First-principles data

nitrogen on the oxygen site with added hydrogen near the interface of a-Al2O3 on a-InGaZnO4 (2.5 Å into the a-InGaZnO4 from interface 1) was studied in HSE06 (remark: one site in one model; includes a wider rearrangement of the stack; not checked against measurements), where its E_b (positive if bound) vs. interstitial H 4.7 Å into amorphous InGaZnO4, E_F at the conduction band minimum of amorphous InGaZnO4 equals 0.52 eV.